{"compound": "dangling bond of N3≡Ga• type near the SiO2 interface with both polar faces of GaN", "system": "0.7 Å into the GaN from interface 1, the Ga face, (0001), of GaN against SiO2, total charge +1, reaction: Ga-H + H on an anion → bare Ga + H2", "method": "HSE06 + transition-state theory with a kT/h prefactor", "remark": "one path at one site in one model; an end point may not be fully relaxed; not checked against measurements", "log10 of the zero-point-corrected forward rate per second (at 125 °C)": 7.0, "log10 of the zero-point-corrected forward rate per second (at 400 °C)": 9.7}
{"compound": "tetragonal germanium dioxide", "system": "migration of the Ru interstitial, path: the lowest for long-range travel along one line, charge +2", "method": "r²SCAN", "remark": "a rival form or path lies close; not checked against measurements", "migration barrier at a hydrostatic volume change of -1.5% [eV]": 2.729, "migration barrier at a hydrostatic volume change of +1.5% [eV]": 2.511, "migration barrier at -2% biaxial strain in the (001) plane [eV]": 2.669, "migration barrier at +2% biaxial strain in the (001) plane [eV]": 2.682, "migration barrier at -1% strain under uniaxial stress along [100] in the most favourable orientation [eV]": 2.732, "migration barrier at +1% strain under uniaxial stress along [100] in the most favourable orientation [eV]": 2.735}
{"compound": "surface step NbI5* + Si* ⟶ NbI4* + SiI* on NbSi2(10-12) terminated by Si", "method": "optB88-vdW//rev-vdW-DF2", "remark": "this method puts whole depositions too far uphill; the surface itself rearranges; a pose with a barely broken bond is lower", "reaction energy (each species adsorbed separately) [eV]": -1.08}
{"compound": "gas-phase dissociation Ta(NtBu)F3⁺ → TaF3 + NtBu⁺ (rearranged)", "method": "ωB97M-V//ωB97X-D3(BJ)", "remark": "not checked against measurements", "dissociation energy at 0 K [eV]": 2.57}
{"compound": "Hf(OEt)4 adsorbed on Si(100)-(2×1), with one H on each dimer atom", "system": "coverage 0.42 per nm², intact", "method": "r2SCAN+rVV10", "remark": "not checked against measurements; counts from the monomer, though the vapour can be largely dimers", "adsorption energy (negative if bound) [eV]": -0.65}
{"compound": "low-density amorphous InGaZnO4 (5.24 g/cm³)", "system": "O atom (neighbours Ga at 1.86 Å (which has 4 O), Ga at 1.91 Å (4 O), In at 2.30 Å (5 O); 3.17 Å from the defect) at an O vacancy (charge +1; the missing O was bonded to 1 In and 2 Zn; nearest metals Zn at 2.1 Å, Zn at 2.2 Å, In at 2.2 Å, Zn at 3.5 Å and In at 5.0 Å)", "method": "r²SCAN", "remark": "a learned potential made the glass; this form is never the stable one in HSE06", "net s spin on the atom (in its PAW sphere) [electrons]": 0.006, "net p spin on the atom (in its PAW sphere) [electrons]": 0.032}
{"compound": "α-alumina", "system": "C(O)–N(O) pair, charge +3, C1 symmetry, local vibrational mode: the highest of 2, shared by the defect's C and N", "method": "r²SCAN", "remark": "its lab check passed, but had no case like this", "isotope shift of the harmonic wavenumber (¹⁵N in place of ¹⁴N at the defect's N) [cm-1]": -22.5, "isotope shift of the harmonic wavenumber (¹³C in place of ¹²C at the defect's C) [cm-1]": -31.4}
{"compound": "SiO2 on polar 4H-SiC surfaces", "system": "interstitial H (charge 0; spin moment 1 μB; 0.3 Å into the amorphous SiO2 from the interface at the C face (000-1) of 4H-SiC; nearest its centre are H at 0.0 Å, C at 1.1 Å and O at 2.2 Å) in a stack", "method": "PBEsol on HSE06 geometries", "remark": "atoms' shifts narrowly missed their lab check; one small model of the interface", "initial-state O 1s binding-energy shift caused by the defect (one atom 2.7 Å from the defect's centre) [eV]": 0.06, "initial-state Si 2p binding-energy shift caused by the defect (one atom 3.2 Å from the defect's centre) [eV]": 0.05, "initial-state C 1s binding-energy shift caused by the defect (mean over 2 atoms 3.2 Å from the defect's centre, the lower in value of 2 sorts there) [eV]": -0.03, "initial-state C 1s binding-energy shift caused by the defect (one atom 3.2 Å from the defect's centre, the higher in value of 2 sorts there) [eV]": 0.11, "initial-state C 1s binding-energy shift caused by the defect (one atom 3.3 Å from the defect's centre, the lower in value of 2 sorts there) [eV]": -0.09, "initial-state C 1s binding-energy shift caused by the defect (one atom 3.3 Å from the defect's centre, the higher in value of 2 sorts there) [eV]": 0.01}
{"compound": "niobium carbide", "space_group": "Fm-3m, no. 225", "system": "1/2[1-10](110) slip", "method": "r²SCAN", "remark": "not checked against measurements", "unstable stacking fault energy (relaxed only along the normal) [mJ/m²]": 1477, "fraction of the slip at the energy's maximum (relaxed only along the normal)": 0.5, "greatest restoring stress (relaxed only along the normal) [GPa]": 22.46}
{"compound": "Zn vacancy with added H near the interface of amorphous Al2O3 on amorphous InGaZn4O7", "system": "at a depth of 2.4 Å in amorphous InGaZn4O7 from interface 1", "method": "HSE06", "remark": "one site in one model; this method missed its lab check", "transition level above valence band of amorphous InGaZn4O7 (+1/-1) [eV]": 1.05}
{"compound": "post-abstraction complex for TiCl4 + SiH3 → TiCl3 + SiH3Cl (gas phase)", "system": "multiplicity: doublet", "method": "ωB97X-D3(BJ)", "Ti-Cl distance (bond that the reaction breaks) [Å]": 2.48, "Ti-Cl Mayer bond order (bond that the reaction breaks)": 0.44, "Si-Cl distance (bond that the reaction forms) [Å]": 2.13, "Si-Cl Mayer bond order (bond that the reaction forms)": 0.88}
{"compound": "bare Mo(110)", "system": "reaction Ru(EtCp)2 → C14H17Ru* + H* (by C-H scission; Ru(EtCp)2 = bis(ethylcyclopentadienyl)ruthenium) at a full inhibitor layer of bis(dimethylamino)dimethylsilane (bound by SiMe2(NMe2)2 → SiC6H17N2* + ½ H2; 2.0 per nm²), less one molecule per cell,, 1.54 nm² cell", "method": "r2SCAN+rVV10", "remark": "not checked against measurements; the inhibitors move aside, over an unknown barrier", "reaction energy (from the separated reactants to the adsorbed products) [eV]": -2.30}
{"compound": "gas-phase reaction Al(CH3)3 + SiH3OH → Al(OSiH3)(CH3)2 + CH4", "system": "second reactant: a molecular model of a lone silanol, in its smallest model; surface modeled: silica", "method": "transition-state theory with Eckart tunneling on PBE0-D3(BJ)//ωB97X-D3(BJ)", "remark": "not checked against measurements; overstated, as the saddle lies below the reactants", "log10 of the rate constant in cm³ molecule⁻¹ s⁻¹ (100 °C, high-pressure limit)": -10.4, "log10 of the rate constant in cm³ molecule⁻¹ s⁻¹ (200 °C, high-pressure limit)": -11.2, "log10 of the rate constant in cm³ molecule⁻¹ s⁻¹ (300 °C, high-pressure limit)": -11.7, "log10 of the rate constant in cm³ molecule⁻¹ s⁻¹ (400 °C, high-pressure limit)": -12.0}
{"compound": "AlCpI2 adsorbed on Al-terminated Al3Ta(110)", "method": "r2SCAN+rVV10//rev-vdW-DF2", "remark": "the same calculation in rev-vdW-DF2 missed its lab check", "adsorption energy (negative if bound) [eV]": -2.58, "formation energy (against Al(s), CH4(g), HI(g) and H2(g)) [eV]": 1.86}
{"compound": "gas-phase dissociative ionization e⁻ + MoCp2H2 → MoCp2H⁺ + H + 2 e⁻", "method": "ωB97M-V//ωB97X-D3(BJ)", "remark": "not checked against measurements", "thermochemical threshold energy at 0 K [eV]": 8.79}
{"compound": "isolated neutral H–Kr atom pair", "system": "lowest-energy state found, with respect to the isolated atoms", "method": "scalar-relativistic PBE0", "remark": "not checked against measurements", "interaction energy (0.25 Å apart) [eV]": 468.6, "interaction energy (0.3 Å apart) [eV]": 314.5, "interaction energy (0.35 Å apart) [eV]": 223.5, "interaction energy (0.4 Å apart) [eV]": 165.3, "interaction energy (0.45 Å apart) [eV]": 125.4, "interaction energy (0.5 Å apart) [eV]": 96.43}
{"compound": "β-gallium oxide", "system": "As(O) center, 3-coordinate O site, mean O–Ga bond length 1.91 Å, spin-only moments 0 μB (charge +3) and 1 μB (charge +2), charge +3 in a higher-lying local minimum", "method": "HSE06", "remark": "it has rearranged away from the named sites; one charge is never the lowest (negative U); the host also self-traps holes; such values missed their lab check", "emission width at 0 K (hole capture at charge +2) [eV]": 0.45}
{"compound": "p(2×2)-O/Ir(111) (0.25 ML, fcc hollow)", "system": "C atom (bonded to O and 2 C) of intact adsorbed acetylacetone (enol), areal coverage of 0.98 per square nanometer", "method": "PBEsol ΔSCF on r2SCAN+rVV10 geometries", "remark": "not checked against measurements; a bond of the surface opens", "core-level C 1s binding-energy shift (relative to C bonded to O and 2 C in gaseous Hacac, 1.25, 1.43 and 1.50 Å from its heavy neighbours, after adding the adsorbate-free surface's work function) [eV]": -1.39}
{"compound": "isolated neutral Mo–Ir atom pair", "system": "lowest-energy state found, separate α and β spatial orbitals", "method": "scalar-relativistic r2SCAN", "net number of unpaired spins (0.45 Å apart)": 3, "net number of unpaired spins (0.5 Å apart)": 5, "net number of unpaired spins (0.6 Å apart)": 5, "net number of unpaired spins (0.7 Å apart)": 5, "net number of unpaired spins (0.8 Å apart)": 3, "net number of unpaired spins (0.9 Å apart)": 3}
{"compound": "interstitial molecular O2 in amorphous gallium zinc oxide (Ga:Zn = 5:1)", "system": "EF = EC, O2 gas reference, site bordering a void, molecular O2 with S = 1 for q = 0, O–Zn bond length 2.46 Å, other O without metal bonds", "method": "HSE06", "remark": "a learned potential made the glass; not checked against measurements, and a related check on crystals missed; without dispersion; one site in one model", "formation energy (charge 0) [eV]": 1.72, "formation energy (charge -1) [eV]": 0.58, "formation energy (charge -2) [eV]": -0.44}
{"compound": "Pt(C2H3N3)(OH)(H2O)2⁺ (aq)", "system": "square planar, singlet, ligand bound by 1 ring N, protonated at ring N; ligand, in any protonation state: 1,2,4-triazole", "method": "ωB97M-V/SMD//B3LYP-D4 with no outer waters", "intrinsic atomic orbital charge on Pt [e]": 0.86, "intrinsic atomic orbital charge on the 1,2,4-triazole ligand [e]": 0.31, "mean intrinsic atomic orbital charge per water ligand [e]": 0.20, "intrinsic atomic orbital charge on the hydroxide ligand [e]": -0.57, "intrinsic atomic orbital charge on the most positive H [e]": 0.449}
{"compound": "Cu(111) (clean surface)", "system": "reaction Ru(tmm)(CO)3 → Ru(CO)3* + tmm* (Ru(tmm)(CO)3 = tricarbonyl(trimethylenemethane)ruthenium) at a full inhibitor layer of benzenethiol (bound by PhSH → C6H5S* + ½ H2; 5.4 per nm²), less one molecule per cell,, 1.48 nm² supercell, gas pressure 10 Pa", "method": "transition-state theory on rev-vdW-DF2//r2SCAN+rVV10", "remark": "not checked against measurements; a lower path may exist; from a constrained structure, not a true saddle; includes a rearrangement of the surface; the final products' energy is unknown; the inhibitors move aside, over an unknown barrier; the top may be a constrained point on the way into the layer; with estimated vibrations", "log10 of the net rate per site in s⁻¹, ignoring competing reactions (150 °C)": -48.8, "log10 of the net rate per site in s⁻¹, ignoring competing reactions (250 °C)": -39.6, "log10 of the net rate per site in s⁻¹, ignoring competing reactions (350 °C)": -33.3}
{"compound": "acetylacetonate release AlH(acac)* → AlH* + acac* on rhodium (111)", "system": "acac: acetylacetonate", "method": "optB88-vdW//rev-vdW-DF2", "remark": "this method puts whole depositions too far uphill", "reaction energy (each species adsorbed separately) [eV]": 1.56}
{"compound": "hydrogen transfer from adsorbed SiHF3 to the Si-terminated (10-11) surface of hexagonal MoSi2 to form adsorbed SiF3", "method": "harmonic transition-state theory on rev-vdW-DF2", "remark": "this method missed its lab check on barriers; the saddle is mainly another motion than the bond's breaking", "log10 of the forward rate constant in s⁻¹ (200 °C)": 6.9, "log10 of the forward rate constant in s⁻¹ (300 °C)": 7.7, "log10 of the forward rate constant in s⁻¹ (400 °C)": 8.2, "log10 of the backward rate constant in s⁻¹ (300 °C, per site at unit coverages)": 2.2, "log10 of the reaction probability per collision from the gas (300 °C)": -5.7}
{"compound": "In-Ga-Zn oxide (amorphous, 4:2:3 metal atomic ratio)", "system": "Ga atom (bonded to 5 O; 3.33 Å from the defect) at an O vacancy holding two H (charge +2; as one H on metal and a hydroxyl; the missing O was bonded to 3 In and 1 Zn; nearest metals In at 2.0 Å, Zn at 2.1 Å, In at 2.3 Å, In at 2.7 Å and Ga at 3.1 Å)", "method": "r²SCAN", "remark": "such values missed their lab check; a learned potential made the glass", "quadrupole coupling C_Q of ⁷¹Ga [MHz]": 11.2, "field-gradient asymmetry η": 0.65}
{"compound": "isolated neutral P–Kr atom pair", "system": "lowest-energy state found, with respect to the isolated atoms", "method": "scalar-relativistic ωB97M-V", "remark": "not checked against measurements", "interaction energy (1.1 Å apart) [eV]": 77.19, "interaction energy (1.2 Å apart) [eV]": 51.98, "interaction energy (1.3 Å apart) [eV]": 34.83, "interaction energy (1.4 Å apart) [eV]": 23.35, "interaction energy (1.5 Å apart) [eV]": 15.73, "interaction energy (1.6 Å apart) [eV]": 10.70}
{"compound": "unsupported (110) nanosheet comprising 12 cationic layers of t-Hf0.5Zr0.5O2 (P42/nmc)", "system": "bare slab with cations ordered in alternating Hf and Zr planes, Miller indices for a 3.6 × 3.6 × 5.2 Å cell", "method": "LDA on r2SCAN+rVV10 geometries", "remark": "not checked against measurements", "energy of the crystal that it was cut from relative to the bulk monoclinic (P21/c) phase [meV per cation]": 84.7}
{"compound": "ruthenium", "space_group": "P63/mmc, no. 194", "system": "interstitial nitrogen at a coherent (10-12) twin boundary", "method": "r²SCAN", "Bader charge of N (on the lowest site in the fault) [e]": -1.04, "distance from N to its nearest atom (on the lowest site in the fault) [Å]": 1.948, "Bader charge of N (far from the fault) [e]": -1.13, "distance from N to its nearest atom (far from the fault) [Å]": 2.005, "relaxation volume (far from the fault) [Å³]": 7.8}
{"compound": "aluminum-doped HfO2 in the polar Pca2_1 phase, Al on 12.5% of cation sites with compensating V_O on 3.12% of O sites", "system": "no applied stress, one SQS realization with cell contents Hf28Al4O62", "method": "LDA", "remark": "not checked against measurements; a more distorted form of the stress-free polar phase is lower; uncertain, as one strain is very soft", "Hill bulk modulus [GPa]": 188, "Hill shear modulus [GPa]": 92}
{"compound": "unsupported (001) nanosheet comprising 6 cationic layers of t-HfO2 (P42/nmc)", "system": "orientation given for a 3.6 × 3.6 × 5.2 Å bulk cell, top and bottom each with 1 × (O exchanged for 2 Cl) per 25 Å²", "method": "one-shot HSE06 on r2SCAN+rVV10 orbitals and geometries", "remark": "not checked against measurements; the film left that phase as it relaxed, and what it became depends on the search", "excess energy per surface area (mean of both faces, relative to the crystal and free HCl and H2O at 0 K) [J/m²]": 0.633, "energy relative to the bulk monoclinic (P21/c) phase and free HCl and H2O at 0 K [meV per cation]": 322.8, "energy change from the bare film (per O replaced by 2 Cl, taking up HCl and giving off H2O, negative if favorable) [eV]": -1.110}
{"compound": "OH-terminated SiO2(101) (α-cristobalite, single silanols, 4.9 OH nm⁻²)", "system": "etch step (*O)3SiF + HCl(g) + NH3(g) → (*O)2SiClF + *OH + NH3(g) (HCl breaking the Si-O back bond, with NH3 as the proton's relay), periodic slab with a lateral area of 1.63 nm²", "method": "r2SCAN+rVV10", "remark": "the saddle covers only a later part of the step", "change in the cell's outward dipole (at the transition state, from the surface before the step) [e Å]": 0.23}
{"compound": "Co(CO)3(NO) adsorbed on Si-terminated CoSi2(111) precovered with 3.6 CO per nm²", "system": "1.12 nm² cell", "method": "RPBE//rev-vdW-DF2", "remark": "the same calculation in rev-vdW-DF2 missed its lab check on clean surfaces", "adsorption energy (negative if bound) [eV]": 0.20, "change in adsorption energy from the clean surface (positive if weaker) [eV]": -0.01}